Sc5AsS6 (space group P1, #1) was studied in r²SCAN, where its bulk modulus K equals 66 GPa.